Simulation summary

With r2SCAN+rVV10, we obtain for a surface Ni atom (bonded to 5 Si, and to N of the adsorbate; 1.7 Å below the adsorbate-free surface's top heavy atom) beside reacted NO (split into N (on Ni and Si) and O (on Si)) on bare NiSi(010), in the setting Pnma, whose b is the shortest axis (coverage 0.89 per nm²) (remark: the thin slab distorts; the surface is metastable, as it has a lower form; other products may be lower) a shortest bond length Ni-Si of 2.24 Å, a longest bond length Ni-Si of 2.33 Å and a bond length Ni-N (to the adsorbate) of 2.24 Å.